Computed values

formula & symmetry & case & method & remark & result \\
\hline
MnPdTe2 & R3m & - & rVV10 & - & volume 26.2 Å³/atom \\
MnCo2 & Cmcm & - & r2SCAN meta-GGA & - & density of states within about 0.2 eV of the Fermi level 1.092 states/eV per atom; shear modulus (Hill average) 160.6 GPa; Young's modulus (Hill average) 409.7 GPa; Poisson's ratio (Hill average) 0.275; longitudinal speed of sound in a polycrystal 7.360 km/s; transverse speed of sound in a polycrystal 4.098 km/s \\
rhombohedral Al4CuAg2 & R3m, No. 160 & Pb-on-Al substitution (Pb_Al) (next to 3 Ag, 6 Al and 3 Cu), substitution level 1/16 & r²SCAN+rVV10 & doubtful: it includes the strain energy of another functional's geometry & substitution energy 1.33 eV \\
CuCNS & P63mc & Rh substituting for Cu, 1 in 8 & r2SCAN meta-GGA & - & substitution energy 1.86 eV \\
triclinic Ti5O9 & P-1, No. 2 & Mn-on-Ti substitution (Mn_Ti) (site 1 of 6), substitution level 1/10 & PBEsol+DMFT & - & largest lasting moment of a d shell in the paramagnet 4.722 μB; largest instantaneous moment of a d shell 4.753 μB \\
hexagonal GaPdSc(10-10) & P-62m, No. 189 & film 12.6 angstroms in thickness & r2SCAN meta-GGA & - & surface energy 1.70 J/m2 \\
ScPo & P63/mmc & (11-20) surface, 6.0 Å film & r2SCAN meta-GGA & - & surface energy 0.36 J/m2 \\
monoclinic SnHfS2Te2 & Cm, No. 8 & As-on-Te substitution (As_Te) (site 3 of 3), substitution level 1/12 & PET-OMat-S (machine-learned potential) & - & substitution energy 0.96 eV \\
cubic Cr3W & Fm-3m, No. 225 & neutral missing Cr atom (v_Cr) (next to 8 Cr), 32 atoms/cell & PBEsol+DMFT & - & largest lasting moment of a d shell in the paramagnet 0.186 μB; largest instantaneous moment of a d shell 2.011 μB \\
trigonal AuV8Ta3 & P3m1, No. 156 & neutral missing Ta atom (Va_Ta) (next to 1 Au, 3 Ta and 12 V), 36 atoms/cell & HSE12s & - & density of states within about 0.4 eV of the Fermi level 0.740 states/eV per atom \\
Ag2HgGeS2Te2 & Fmm2 & - & SevenNet-0 (machine-learned potential) & doubtful: it relaxed to a cell whose proportions differ from the given one's by over 8% & formation energy -0.17 eV/atom \\
Ag2Al2S2TeSe & P1 & - & HSE06 hybrid DFT & - & shear modulus (Hill average) 19.93 GPa; Young's modulus (Hill average) 53.41 GPa; energy of mixing from AgAlSTe and AgAlSSe in the Cc structure 4.214 meV/atom; Poisson's ratio (Hill average) 0.340; longitudinal speed of sound in a polycrystal 4.222 km/s; transverse speed of sound in a polycrystal 2.079 km/s \\